a rearranged form of bare β-Si3N4(0001), after replacing 2.0 N per nm² by 3 Br each, 1.50 nm² cell by r²SCAN+rVV10 (remark: a rebuilt layer, which a real surface needn't reach) -> number of broken back bonds in the cell 9